Simulation summary

crystal; space group; case; method; remark; result
Zr2TiCN2; P3m1, no. 156; tantalum atom occupying a zirconium lattice site (next to 3 C and 3 N), site fraction 1/8; r²SCAN+rVV10; doubtful: it includes the strain energy of another functional's geometry; substitution energy E_sub 1.14 eV
Sr2CN2F2; P-3m1, no. 164; (10-11) facet, 9.6 Å thick film; DFT-LDA; -; EA 1.44 eV
LaAlGe2; Cmcm, no. 63; (001) facet, 7.1 Å thick film; r2SCAN meta-GGA; doubtful; electronic density of states near the Fermi level (within about 0.2 eV) 0.360 states/eV per atom
ordered K0.5Li0.5TaO3; R3, no. 146; -; r²SCAN50; doubtful: the cell and its end members may not have kept one structure; ΔH_mix relative to LiTaO3 (R3c) and KTaO3 (R3c) 65.34 meV/atom
Y4SiPTe2; P2/m; neutral Te-on-Si antisite, 32-atom cell, from the pure elements; DFT-LDA; doubtful: it includes the strain energy of another functional's geometry; formation enthalpy -1.43 eV
nickel diselenide; P-3m1, no. 164; sheet, 5 layers thick; HSE06+D3(BJ); -; calculated E_gap 0.00 eV
ordered In0.6Ga0.4P0.8As0.2; Cm, no. 8; mercury atom occupying a gallium lattice site (site 2 of 2), site fraction 1/6; PET-OMAD-S+D3(BJ) (machine-learned potential); -; substitution energy E_sub 1.39 eV
Ni6In2N; Fm-3m, no. 225; neutral vacant indium site, 36-atom simulation cell; DFT (PBEsol); doubtful: the average over energy may be far from the value at the Fermi level itself, and can even change the other way; electronic density of states near the Fermi level (within about 0.4 eV) 0.640 states/eV per atom
MgCu4P2; P42/mnm; (001) surface, 5.6 Å film; HSEsol; -; electronic density of states near the Fermi level (within about 0.2 eV) 0.192 states/eV per atom
In2Ti2O7; C2/m, no. 12; (110) facet, 15.6 Å thick film; r2SCAN meta-GGA; -; E_surf 1.10 J/m^2
PdAgZn2; Fm-3m, no. 225; (110) facet, 4.3 Å thick film; r²SCAN+D3(BJ); -; E_vac − E_F 4.21 eV
AuAg5Zn6; C2/m, no. 12; -; DFT (PBEsol); -; B_0 117 GPa
ordered InSe0.5S0.5; -; neutral vacant indium site (next to 1 In, 2 S and 1 Se) in a sheet, 32-atom cell, μ_i = μ_i(pure element); r²SCAN+D3(BJ)-ATM; -; formation enthalpy 3.12 eV
NbWMo4; Cmm2, no. 35; (100) facet, 9.5 Å thick film; mBEEF; doubtful: it includes the strain energy of another functional's geometry; E_surf 3.35 J/m^2
NbNi; P4/mmm, no. 123; (110) facet, 7.6 Å thick film; PET-OMat-S (machine-learned potential); -; E_surf 2.17 J/m^2
ordered Zr0.5Ti0.5Si; Pmn21, no. 31; -; DFT-LDA; -; electronic density of states near the Fermi level (within about 0.2 eV) 0.293 states/eV per atom
ScWCr4; F-43m, no. 216; -; r²SCAN-L; -; electronic density of states near the Fermi level (within about 0.4 eV) 0.730 states/eV per atom
CsPbAs; R3m, no. 160; (010) facet, 19.6 Å thick film; SG4; -; EA 2.21 eV
Cu2HgSiSe2Te2; Fmm2, no. 42; antimony atom occupying a mercury lattice site, site fraction 1/4; r2SCAN meta-GGA; -; "a 8.687 Å; b-axis lattice constant 8.480 Å; c-axis lattice parameter 11.07 Å; average of the 4 shortest interatomic distances from the doping site 2.890 Å; change in average atomic volume 0.835 %"
Ni6ZnGa8; R-3, no. 148; neutral vacant gallium site (6-fold site), 30-atom cell, μ_i = μ_i(pure element); r²SCAN+rVV10; -; formation enthalpy 2.37 eV
BaSr3Pd; I4mm, no. 107; (100) facet, 12.1 Å thick film; optPBE-vdW; -; electronic density of states near the Fermi level (within about 0.2 eV) 0.694 states/eV per atom
Ba2MnB2O6; C2/m, no. 12; (100) facet, 12.5 Å thick film; DFT (PBEsol); not the ground state; EA 0.95 eV
VPd3; P63/mmc, no. 194; (0001) facet, 4.4 Å thick film; PBEsol+DMFT; -; "highest long-lived on-site d-electron moment in the paramagnetic (PM) phase 2.057 μ_B; max. d-shell μ_inst 2.648 μ_B"
Pt3Sb2; Ibam, no. 72; (110) facet, 11.1 Å thick film; PET-OMAD-S (machine-learned potential); -; E_surf 1.43 J/m^2